DFT results

* BN in F-43m, C on B's site next to interstitial H, charge +1, C3v symmetry, local vibrational mode: the only one, mainly a stretch of N-H: r2SCAN meta-GGA mode kinetic energy fraction on the defect H 0.95, fractional contribution to the kinetic energy of the mode from one nitrogen atom located 1.05 Å from the defect hydrogen 0.04, tilt of the defect H atom's oscillation direction away from ⟨111⟩ 0 °
* interstitial H in amorphous Ga-Zn oxide (Ga:Zn = 1:5), 150-atom sample no. 4, Fermi level at the conduction band minimum, against ½H2: r2SCAN meta-GGA (remark: a learned potential made the glass; not checked against measurements) min. E_f over sites (charge state +1) -0.94 eV, minimum E_form over sites (q = -1, non-hydride structures omitted at q = -1) 0.30 eV